A substitutional Ir impurity at the Be site (Ir_Be) in wurtzite BeO was studied in HSE06, where its distance from the Ir atom to its nearest neighbour, O (charge 0) equals 2.02 Å, its displacement of the Ir atom from the lattice site (charge 0) equals 0.01 Å, its distance from the Ir atom to its nearest neighbour, O (charge -1) equals 1.96 Å, its displacement of the Ir atom from the lattice site (charge -1) equals 0.32 Å, its distance from the Ir atom to its nearest neighbour, O (charge -2) equals 1.96 Å and its displacement of the Ir atom from the lattice site (charge -2) equals 0.64 Å.